At the HSE06 level, a neutral Al-on-Ga antisite (site 5 of 5) in Ga5AlAs3Sb3 (Pm) (24-atom cell, from the pure elements) (remark: doubtful: it includes the strain energy of another functional's geometry) shows a formation energy E_f of -0.20 eV.

At the r2SCAN+rVV10 level, a Fe-for-S substitution (site 1 of 3) in ZrS3 (P21/m, monoclinic) (doped with 2.78% iron) shows a cell length a of 5.141 Å, a lattice parameter b of 3.642 Å, a cell parameter along the c axis of 9.001 Å, an average distance from the dopant atom to the nearest neighboring atom of 2.247 Å and a change in average atomic volume of -0.162 %.

According to DD-RSH-CAM, MgCd2Zn3S6 (Cm, monoclinic) has a theoretical maximum gap around the Fermi energy of 3.619 eV and a theoretical gap between the highest occupied and lowest unoccupied levels of 3.619 eV.

According to B3PW91, Ag2BC11F10 (Cm, monoclinic) (distant dopant pair) has a theoretical maximum gap around the Fermi energy of 2.043 eV, a theoretical gap between the highest occupied and lowest unoccupied levels of 1.369 eV, a net magnetic moment of the simulation cell (spin only) of 2 μ_B and a largest local magnetic moment (spin contribution) of 0.192 μ_B.

At the PET-OMat-S (machine-learned potential) level, the CaCo2P2 (100) surface (I4/mmm, tetragonal) (5.7 Å thick layer) shows a surface energy per unit area of 1.24 J/m².

At the HSE06 level, Zr2Ni3 (Cmce, orthorhombic) shows a theoretical bandgap of 0.00 eV.

At the r²SCAN level, a Cd-for-Mn substitution in MnBiO4 (Cmmm, orthorhombic) (1/4 substitution) shows a cell length a of 6.760 Å, a lattice parameter b of 6.647 Å, a cell parameter along the c axis of 3.272 Å, a mean distance between the dopant and its 6 nearest neighbours of 2.221 Å and a change in average atomic volume of 2.406 %.

According to r²SCAN, a neutral In vacancy (site 1 of 2) in Ag15In4Sn (P4/mmm) (40-atom cell, from the pure elements) has a formation energy E_f of 0.80 eV.